Computed values

## SiCN2H5BrCl2 (#25), at 2 GPa
DFT (LDA) results
directional harmonic mean hole mass ⟨1/m_h*⟩⁻¹: 0.157 mₑ

## Ga3AlP3As (#8)
DFT-PBE results
directional harmonic mean hole mass ⟨1/m_h*⟩⁻¹: 0.191 mₑ

## Cu3NbSe3S (#160), +2% biaxial strain in the (11-20) plane
PBE+D3(BJ)-ATM results
directional harmonic mean hole mass ⟨1/m_h*⟩⁻¹: 0.601 mₑ
energy relative to the unstrained structure: 4.236 meV per atom
⟨σ_∥⟩ (tension positive): 1.550 GPa

## PbCdTe2 (#156)
DFT-PBE results
remark: doubtful
directional harmonic mean hole mass ⟨1/m_h*⟩⁻¹: 0.519 mₑ

## Al4P2AsSb (#160)
DFT-PBE results
directional harmonic mean hole mass ⟨1/m_h*⟩⁻¹: 0.273 mₑ

## bromine trifluoride (#36), +1% biaxial strain in the (001) plane, other dimensions held
PBE+D3(BJ) results
directional harmonic mean hole mass ⟨1/m_h*⟩⁻¹: 2.171 mₑ

## Hf3Si3N8 (#44), at 8 GPa
DFT (LDA) results
remark: doubtful
directional harmonic mean hole mass ⟨1/m_h*⟩⁻¹: 2.654 mₑ

## hafnium diselenide, two-dimensional crystal
WC results
directional harmonic mean hole mass ⟨1/m_h*⟩⁻¹: 0.164 mₑ

## NaGeNO (#29), +1.5% shear strain between [001] and [010]
DFT-PBE results
remark: doubtful
directional harmonic mean hole mass ⟨1/m_h*⟩⁻¹: 3.073 mₑ

## Sr2ZrSnO6 (I4/m)
DFT-PBEsol results
remark: doubtful
directional harmonic mean hole mass ⟨1/m_h*⟩⁻¹: 2.401 mₑ

## Sn2ZrTiO6 (#25)
rev-vdW-DF2 results
remark: doubtful
directional harmonic mean hole mass ⟨1/m_h*⟩⁻¹: 0.502 mₑ

## CdZn5S3Se3 (#156), +0.75% shear strain between [1-100] and [11-20]
optB88-vdW results
directional harmonic mean hole mass ⟨1/m_h*⟩⁻¹: 0.328 mₑ

## AlBN2 (#51), at 3 GPa
rev-vdW-DF2 results
directional harmonic mean hole mass ⟨1/m_h*⟩⁻¹: 1.619 mₑ

## Ga3InP4 (#160)
DFT (LDA) results
directional harmonic mean hole mass ⟨1/m_h*⟩⁻¹: 0.210 mₑ

## Hf2Zr3O10 (#139)
DFT-PBEsol results
remark: doubtful
directional harmonic mean hole mass ⟨1/m_h*⟩⁻¹: 0.718 mₑ

## Si3Ge2Sn (Imm2)
DFT (r2SCAN) results
remark: doubtful: the gap is so narrow that the bands may be inverted
directional harmonic mean hole mass ⟨1/m_h*⟩⁻¹: 0.128 mₑ

## titania (#152), +0.5% uniaxial strain along [0001]
DFT-PBE results
remark: doubtful
directional harmonic mean hole mass ⟨1/m_h*⟩⁻¹: 1.698 mₑ
measured: unstrained TiO2 (anatase, I41/amd): hole mass 0.8 m_e (298 K)

## Cs2Al2SO3 (#166), -0.75% biaxial strain in the (0001) plane
DFT (LDA) results
directional harmonic mean hole mass ⟨1/m_h*⟩⁻¹: 1.868 mₑ

## lanthanum scandate (#12), at 9 GPa
DFT-PBE results
remark: doubtful
directional harmonic mean hole mass ⟨1/m_h*⟩⁻¹: 2.507 mₑ

## K2PdF4 (P4/mmm)
DFT-PBEsol results
remark: doubtful
directional harmonic mean hole mass ⟨1/m_h*⟩⁻¹: 1.468 mₑ

## K2TaVO6 (#225)
DFT (LDA) results
remark: doubtful
directional harmonic mean hole mass ⟨1/m_h*⟩⁻¹: 1.417 mₑ

## Ba2ScTaO6 (#25), -3% biaxial strain in the (010) plane
DFT-PBEsol results
remark: doubtful
directional harmonic mean hole mass ⟨1/m_h*⟩⁻¹: 1.586 mₑ

## Sc3In2Al3N8 (Cm), +0.75% biaxial strain in the (010) plane
DFT-PBE results
directional harmonic mean hole mass ⟨1/m_h*⟩⁻¹: 0.508 mₑ
energy relative to the unstrained structure: 1.048 meV per atom
⟨σ_∥⟩ (tension positive): 2.188 GPa

## HfGeO4 (Cmmm)
DFT-PBE results
directional harmonic mean hole mass ⟨1/m_h*⟩⁻¹: 1.724 mₑ
G_Hill: 110.2 GPa
Hill Young's modulus E_H: 281.0 GPa
Hill-averaged Poisson ratio: 0.274
polycrystalline longitudinal sound velocity: 6.768 km s⁻¹

## Mg2Zn5O7 (Cm)
DFT-PBE results
directional harmonic mean hole mass ⟨1/m_h*⟩⁻¹: 0.622 mₑ

## ZnTe2O5 (#60)
DFT (r2SCAN) results
directional harmonic mean hole mass ⟨1/m_h*⟩⁻¹: 0.648 mₑ
G_Hill: 32.06 GPa
Hill Young's modulus E_H: 83.57 GPa
Hill-averaged Poisson ratio: 0.303
polycrystalline longitudinal sound velocity: 4.473 km s⁻¹

## HfSSe (#12)
LDA (VWN) results
remark: doubtful: the gap is so narrow that the bands may be inverted
directional harmonic mean hole mass ⟨1/m_h*⟩⁻¹: 0.248 mₑ

## TiOsTe (F-43m)
DFT-PBEsol results
remark: doubtful
directional harmonic mean hole mass ⟨1/m_h*⟩⁻¹: 0.434 mₑ

## gold monobromide (#141), at 6 GPa
AM05 results
directional harmonic mean hole mass ⟨1/m_h*⟩⁻¹: 0.158 mₑ

## CdZn4SSe4 (Imm2), +1.2% shear strain between [001] and [100]
DFT-PBEsol results
directional harmonic mean hole mass ⟨1/m_h*⟩⁻¹: 0.236 mₑ
energy relative to the unstrained structure: 0.365 meV per atom
shear stress: 0.432 GPa

## MgO (Fm-3m), +1% uniaxial strain along [111]
WC results
directional harmonic mean hole mass ⟨1/m_h*⟩⁻¹: 0.875 mₑ

## zirconium titanate (#115), at 8 GPa
RPBE results
remark: doubtful
directional harmonic mean hole mass ⟨1/m_h*⟩⁻¹: 1.553 mₑ